Computed values

Compound	Symmetry	System	Functional	Remark	Result
VPd6In	P4/mmm	-	HSE06	-	density of states within about 0.2 eV of the Fermi level 0.346 states/eV per atom; spin polarisation near the Fermi level 51.19 %; largest spin moment on one atom 1.526 μB
Se2Cl	C2/m	-	LDA	-	theoretical band gap 0.59 eV
Pd2CdZn6	P-62m	-	PBEsol	-	bulk modulus 111 GPa
YbHgSn	P63mc	(0001)-plane biaxial strain: -2%	r2SCAN	doubtful	density of states within about 0.2 eV of the Fermi level 0.320 states/eV per atom
ordered In0.5Ga0.5Te	P3m1	(0001)-plane biaxial strain: -2.4%	HSE06+D3(BJ)	-	theoretical smallest direct gap 1.486 eV; energy relative to the unstrained cell 9.871 meV/atom; mean in-plane stress, positive in tension -2.198 GPa
FrLi3S2	P-3m1	+1% biaxial strain in the (10-10) plane	HSE06	-	theoretical smallest direct gap 3.679 eV
BaSr2ZrAl2O9	P-3m1	(0001)-plane biaxial strain: +1%	r2SCAN	-	lattice constant a 5.631 Å; lattice constant c 6.807 Å; density 5.346 g/cm³; mean distance to the nearest neighbour 2.100 Å; shortest distance from Zr to its first shell of neighbours 2.082 Å; longest distance from Zr to its first shell of neighbours 2.082 Å
Cs2CuAuBr6	I4/mmm	cell parameters taken from Cs2CuAuI6	HSE06	-	mean distance to the nearest neighbour 2.759 Å
YRhC2	Amm2	+2% uniaxial strain along [010], other dimensions held	PBEsol	-	lowest optical phonon at the zone centre (negative if imaginary) 151.6 cm⁻¹
B3P2Sb	P3m1	-	evGW@r²SCAN	-	theoretical smallest direct gap 1.944 eV
Rb2MgI2Cl2	I4/mmm	-	r2SCAN	-	density 3.098 g/cm³; mean distance to the nearest neighbour 2.793 Å; lattice constant a 5.945 Å; lattice constant c 15.77 Å; mean distance from I to its nearest neighbour 2.973 Å; mean distance from Cl to its nearest neighbour 2.415 Å
Ga3Al5As4Sb4	R3m	-	r2SCAN	-	volume 26.0 Å³/atom
MgSn2P2	Cmc21	-	r2SCAN	-	theoretical band gap 0.51 eV
beta-barium hexafluorozirconate	-	(001) biaxial strain, ε∥ = +3%, ε⊥ = 0	PET-OMat-S (machine-learned potential)	-	lowest optical phonon at the zone centre (negative if imaginary) 32.49 cm⁻¹
BaAuZn3	I4mm	-	r²SCAN+rVV10	-	density of states within about 0.2 eV of the Fermi level 0.542 states/eV per atom
BaLa2Au	P4mm	-	PET-MAD-S 1.6 (machine-learned potential)	without LO-TO splitting	top optical phonon 99 cm-1